| Compound | System | Theory | Association energy for N_P× + Te_P• -> (N_P–Te_P)• (positive = bound) [eV] |
|---|---|---|---|
| GaP | tellurium-nitrogen pair (TeP–NP) | DFT-r2SCAN | 0.08 |